NaLiTi4O6 (P-3m1), 2 + 2 superlattice / DFT (PBE) / ρ 4.383 g cm⁻³ / average nearest-neighbor distance 2.127 Å / unit cell dimension a 3.033 Å / length of lattice vector c 30.18 Å / average distance from Na to its 6 nearest neighbors 2.383 Å / average distance from Li to its 6 nearest neighbors 2.189 Å